According to HSE06-D3(BJ)//r2SCAN+rVV10 with a ωB97M-V cluster correction, the etch step (*O)3Si(OSi(CH3)3) + H2O(g) → (*O)2Si(OH)(OSi(CH3)3) + *OH (H2O breaking the Si-O back bond) on amorphous SiO2 with 2.1 OSiMe3 and 2.1 OH per nm² (at the Si that starts bonded to O at 1.59, O at 1.61, O at 1.65 and O at 1.65 Å, whose 1.65 Å bond breaks, 1.45 nm² cell) (remark: r2SCAN+rVV10 missed its lab check on barriers; one patch of a glass that a learned potential made; one site of one small amorphous model) has an activation energy E_a with respect to the adsorbed reactant state of 1.23 eV, an energy of the transition state with respect to the infinitely separated reactants of 0.91 eV and a reverse barrier of 1.92 eV.